## AlLiFr2F6 in P-3m1, neutral missing F atom (v_F), simulation box of 30 atoms
DFT (PBEsol) results
total spin moment per cell: 1 Bohr magnetons
maximum atom-resolved spin moment: 0.056 Bohr magnetons

## Al2CuPd2Y3Mg in Amm2, (010) face, 12.3 Å thick layer
DFT (r2SCAN) results
calculated band gap: 0.00 eV

## ordered Ga0.8Al0.2P0.4As0.6 in P1, neutral missing P atom (v_P) (next to 4 Ga), 30-atom supercell, referenced to the pure elements
hybrid DFT (HSE06) results
remark: doubtful: it includes the strain energy of another functional's geometry
energy of formation: 3.82 eV

## AgOF in C2/m
r²SCAN-L results
remark: doubtful: it includes the strain energy of another functional's geometry
formation enthalpy: -0.67 eV/atom

## In5NP4 in I-4, neutral In antisite on the P site (In_P), 30-atom supercell, referenced to the pure elements
r²SCAN+rVV10 results
remark: doubtful: it includes the strain energy of another functional's geometry
energy of formation: 2.70 eV

## AgF2H in R-3m
WC results
remark: doubtful: it includes the strain energy of another functional's geometry
formation enthalpy: -1.27 eV/atom

## Li2KSbSe4 in I-42m, (100) face, 10.5 Å thick layer
hybrid DFT (HSE06) results
calculated lowest direct bandgap: 2.561 eV

## Sc3HfCu2 in P4/mmm, (110) surface, 4.5 Å film
HSEsol+SOC results
remark: doubtful: it includes the strain energy of another functional's geometry
surface energy: 1.36 J m-2

## In2PBi in I-42d, (110) face, 6.7 Å thick layer
hybrid DFT (HSE06) results
electron affinity: 4.14 eV

## TiAgLiCs2Te4 in P2
PET-MAD-S 1.6 (machine-learned potential) results
alloy formation enthalpy from the C222 parent compounds Cs2Li2TiTe4 and Cs2Ag2TiTe4: -3.454 meV per atom

## MgSc3Ru2Ir2Zn4 in Cm
DFT (r2SCAN) results
volume per atom: 15.6 A^3/atom

## ZrHf6CN6 in R3m, neutral C antisite on the N site (C_N) (site 2 of 6), 56-atom supercell, referenced to the pure elements
DFT (PBEsol) results
energy of formation: 1.33 eV

## InFe4Zr3 in C2/m
DFT (r2SCAN) results
lattice parameter a: 7.673 Å
lattice parameter b: 4.431 Å
unit cell dimension c: 7.669 Å
crystal density: 8.268 g cm⁻³
average nearest-neighbour interatomic distance: 2.664 Å
mean separation ⟨d⟩ between zirconium and its 8 closest neighbors: 2.704 Å

## NiCoSi4 in Pmmn, neutral interstitial C atom (C_i), 24-atom supercell, referenced to the pure elements
DFT (r2SCAN) results
remark: doubtful: it includes the strain energy of another functional's geometry
energy of formation: 4.34 eV

## AuSb in Fm-3m, (110) surface, 8.0 Å film
DFT (LDA) results
remark: doubtful
electronic density of states near the Fermi level (within about 0.2 eV): 0.519 states/eV per atom

## AlTa4B10 in P6/mmm, Ti on the Ta site (Ti_Ta) (site 1 of 2), 6.25% Ti doping
DFT (r2SCAN) results
lattice parameter a: 3.051 Å
unit cell dimension c: 16.75 Å
⟨dNN⟩ (dopant site, 12-fold coordination): 2.436 Å
atomic volume change ΔΩ/Ω0: -0.322 %